Simulation summary

Formula	Functional	Thermal trap depth of the first electron [eV]	E_rel (first electron) [eV]	U value of the defect [eV]	Binding energy E_b [eV]
threefold vacancy beside Nb and La in polar HfO2 at Δμ(O) = −2 eV	VASP (PBEsol, Makov-Payne)	2.36	0.794	0.794	0.400